Calculated properties

With DFT (PBEsol), we obtain for tetragonal Fe6InSb (space group P4/mmm, no. 123) an a of 3.741 Å, a unit cell dimension c of 7.499 Å, a theoretical density of 9.047 g/cm³, a nearest-neighbor distance averaged over all atoms of 2.645 Å, a shortest Fe–neighbor distance in the first coordination shell of 2.645 Å and a maximum distance from Fe to its first-shell neighbors of 2.651 Å.
Calculations on Li3SO4F (space group P-43m) with DFT (PBEsol) (remark: without LO-TO splitting) yield a highest phonon wavenumber at q = 0 (without LO–TO splitting) of 1088 1/cm.
Calculations on hexagonal Mg2Ga2O5 (space group P63/mmc, no. 194) with DFT (PBEsol) yield a K0 of 160 GPa.
Calculations on cubic ScAu4Sn (space group F-43m, no. 216) with HSE12 yield a DOS within ~0.2 eV of EF of 0.381 states/eV per atom.